Crystal	Symmetry	System	Method	Energy relative to the unstrained cell [meV/atom]	Mean in-plane stress, positive in tension [GPa]
ordered Hf<sub>0.75</sub>Ti<sub>0.25</sub>O<sub>2</sub>	C2/m, No. 12	biaxial ε<sub>∥</sub> = -1.6%, (001) plane	SevenNet-0 (machine-learned potential)	5.404	-4.434
InGa<sub>2</sub>P<sub>3</sub>	I-4m2, No. 119	biaxial ε<sub>∥</sub> = -1.5%, (001) plane	r2SCAN	4.142	-2.010